{"formula": "Cu2Ni3Sc", "sg": "P6/mmm", "xc": "r2SCAN", "colour CIELAB (L*)": 81, "colour CIELAB (a*)": 3, "colour CIELAB (b*)": 9, "colour CIELAB (C*)": 9}
{"formula": "Pd2Rh3B2", "sg": "C2/m", "xc": "r2SCAN", "states at the Fermi level per eV per atom of its element (Rh 4d)": 1.29, "states at the Fermi level per eV per atom of its element (Pd 4d)": 0.52, "states at the Fermi level per eV per atom of its element (B 2p)": 0.10}